Compound & Space group & Case & Method & Result \\
\hline
Ca2In4SiGe3 & Cm & - & DFT (PBEsol) & average volume per atom 24.2 A^3/atom \\
CaGeN & P4/nmm & - & DFT-LDA & formation energy per atom -1.08 eV/atom \\
MgAgAl4 & C2/m & +2.4% biaxial strain in the (001) plane & r2SCAN meta-GGA & a-axis length 5.107 angstrom; lattice constant b 8.885 angstrom; c-axis length 4.908 angstrom; crystal density 3.820 g cm⁻³; average nearest-neighbor distance ⟨dNN⟩ 2.832 angstrom; shortest Al–neighbor distance in the first coordination shell 2.819 angstrom \\
Na6OPo2 & P-3m1 & - & PET-MAD-S 1.6 (machine-learned potential) & average volume per atom 24.6 A^3/atom \\